crystal & space group & case & theory & result \\
\hline
interstitial F atom at the (310) boundary of a Σ5 [001] symmetric tilt bicrystal of CsCl-type RuAl & - & number of solute atoms per unit GB area = 3.55 nm⁻² & r²SCAN & nearest-neighbor F-Al distance (shortest) 1.75 Å; change in grain boundary normal expansion with respect to the clean boundary 0.43 Å \\
interstitial F at the Σ5 (310)[001] symmetric tilt grain boundary in L12 Al3Sc & - & 1.89 solute atoms per nm² & r²SCAN & nearest-neighbor F-Al distance (shortest) 1.88 Å; nearest-neighbor F-Sc distance (shortest) 2.14 Å; change in grain boundary normal expansion with respect to the clean boundary 0.09 Å \\
OsAl & Pm-3m & interstitial F, most stable site, F next to 2 Al and 2 Os & r²SCAN & shortest F-Al interatomic distance 1.94 Å; shortest F-Os interatomic distance 2.13 Å; d(F–nearest ideal Os site) 1.57 Å \\
Al & Fm$\bar{3}$m, #225 & Si-F complex (substitutional Si and off-center substitutional F on two Al sites), 108-site cell, d$_{pair}$ = 3.23 Å, site-to-site distance 2.82 Å, 1 host neighbor in common, CN(F–Al) = 3 & r²SCAN & shortest F-Al interatomic distance 1.93 Å; distance of the fluorine atom from its nominal lattice position 1.52 Å \\
PtAl$_2$ & Fm$\bar{3}$m, #225 & one F atom captured by the Al monovacancy, F adjacent to 2 Al, after one Pt hops from its regular site into the Al vacancy & r²SCAN & shortest F-Al interatomic distance 1.83 Å; F–vacancy distance (vacancy on the nearest ideal Pt site) 1.32 Å \\